- RbNaMgCl4 (space group Pmc21): r2SCAN ΔHf -2.2 eV per atom
- monoclinic Cu2HgO4Rb4 (space group C2/m, monoclinic): r²SCAN+U ΔHf -1.1 eV per atom
- cubic MgPdSn (space group F-43m, cubic): PBEsol ΔHf -0.6 eV per atom
- rhombohedral As2Cl2Zn (space group R-3m, rhombohedral): rev-vdW-DF2 ΔHf -0.7 eV per atom
- KNaCu6S4 (space group C2/m): r²SCAN+rVV10 ΔHf -0.5 eV per atom
- orthorhombic Ba3O2Rb (space group Pmmn, orthorhombic): r2SCAN ΔHf -1.8 eV per atom
- rhombohedral C2F2SZr4 (space group R3m, rhombohedral): r2SCAN ΔHf -2.1 eV per atom
- rhombohedral AsGeTe3 (space group R-3, rhombohedral): HSE06 ΔHf 0.0 eV per atom